First-principles data

[r²SCAN] PtInBi (space group F-43m): states at Fermi level with spin-orbit coupling = 0.29 per eV per atom
[r²SCAN] Sr2BiPoO6 (space group P21/c): states at Fermi level with spin-orbit coupling = 0.16 per eV per atom
[r²SCAN] Bi12ZnO20 (space group I23): states at Fermi level with spin-orbit coupling = 0.52 per eV per atom
[r²SCAN] Ba2Pt6SnGe (space group C2/m): states at Fermi level with spin-orbit coupling = 0.28 per eV per atom